First-principles data

| compound | space group | system | theory | result |
|---|---|---|---|---|
| beta-Y2NCl3 | C2/m, no. 12 | iodine dopant on a chlorine site (site 2 of 3), substituted fraction x = 1/18 | DFT-r2SCAN | lattice constant a 16.94 Å; lattice constant b 3.818 Å; lattice constant c 11.06 Å; mean distance from the doped site to its 3 nearest neighbours 3.144 Å; change in volume per atom 8.312 % |
| Ti2N2O | P1, no. 1 | neutral vacant nitrogen site (site 4 of 6), 30-atom supercell | DFT-HSE06 | calculated widest gap near the Fermi level 1.774 eV; calculated gap between filled and empty levels 0.000 eV |
| MnCo5Ga6 | Immm, no. 71 | (001)-oriented surface, 12.0 Å slab | DFT-r2SCAN | mean distance to the nearest neighbour 2.449 Å; distance between the film's outermost nuclei 10.54 Å; shortest distance between two atoms 2.424 Å |
| Pt2AlIn2 | Cm, no. 8 | - | DFT-HSE06 | calculated band gap 0.0 eV |